Simulation summary

According to DFT-PBEsol, PbCdSe2 (P3m1) has an effective mass of electrons of 0.21 m0.